First-principles data

crystal & symmetry & case & theory & remark & result & experimental value \\
\hline
ordered Ga$_{0.5}$Al$_{0.5}$N & R-3m & using the InAlN$_{2}$ cell parameters & revPBE & - & directional harmonic mean hole mass ⟨1/m$_{h}$*⟩⁻¹ 0.880 m0 & - \\
magnesium monoxide & - & -1.6% strain applied along the [001] axis & LAK & - & directional harmonic mean hole mass ⟨1/m$_{h}$*⟩⁻¹ 0.916 m0; total energy per atom referenced to zero strain 1.165 meV atom⁻¹; σ (uniaxial, tension positive) -4.950 GPa & - \\
aluminium nitride & - & ε$_{biax}$ = +2% in the (0001) plane, all other strains zero & r2SCAN & - & directional harmonic mean hole mass ⟨1/m$_{h}$*⟩⁻¹ 0.664 m0; total energy per atom referenced to zero strain 13.28 meV atom⁻¹; avg. in-plane stress (+ = tension) 10.12 GPa & - \\
2H-SnS2 & P-3m1 & -0.5% biaxial strain in the (0001) plane & LDA (VWN) & - & directional harmonic mean hole mass ⟨1/m$_{h}$*⟩⁻¹ 0.854 m0 & - \\
ordered AlAs$_{0.5}$Sb$_{0.5}$ & P-4m2 & at a pressure of 4 GPa & LDA & - & directional harmonic mean hole mass ⟨1/m$_{h}$*⟩⁻¹ 0.202 m0 & - \\
delafossite CuScO2 & R-3m & - & PBEsol & doubtful & directional harmonic mean hole mass ⟨1/m$_{h}$*⟩⁻¹ 0.876 m0 & - \\
zinc-blende InP & F-43m & -1.5% uniaxial strain along [001] & GLLB-SC & - & directional harmonic mean hole mass ⟨1/m$_{h}$*⟩⁻¹ 0.178 m0 & unstrained InP (F-43m): hole mass = 0.6 m_e (298 K, density-of-states) \\
w-boron nitride & P6$_{3}$mc & at a pressure of 10 GPa & PBEsol & - & directional harmonic mean hole mass ⟨1/m$_{h}$*⟩⁻¹ 0.693 m0; Hill shear modulus 405.4 GPa; Young's modulus (Voigt–Reuss–Hill average) 921.1 GPa; elastic constant C$_{11}$ 1011 GPa; elastic constant C$_{12}$ 166.8 GPa & BN (cubic, F-43m) at ambient pressure: shear modulus = 405 GPa (polycrystal, 298 K, binderless sintered, grain size 2-12 um); BN (phase not stated) at ambient pressure: Young's modulus = 82.7 GPa (ceramic, 294 K, 0 to 5% porosity) \\
ordered Sc$_{0.25}$In$_{0.25}$Al$_{0.5}$N & R3m & - & RPBE & - & directional harmonic mean hole mass ⟨1/m$_{h}$*⟩⁻¹ 0.693 m0 & - \\
Al$_{3}$PAsSb & Imm2 & - & PBEsol+D3(BJ) & - & directional harmonic mean hole mass ⟨1/m$_{h}$*⟩⁻¹ 0.240 m0 & - \\
sodium indate & P6$_{3}$/mmc & using the CuInO$_{2}$ cell parameters & r2SCAN & doubtful & directional harmonic mean hole mass ⟨1/m$_{h}$*⟩⁻¹ 2.065 m0 & - \\
GaAlO$_{3}$ & R3m & - & r2SCAN+D3(BJ) & - & directional harmonic mean hole mass ⟨1/m$_{h}$*⟩⁻¹ 0.903 m0 & - \\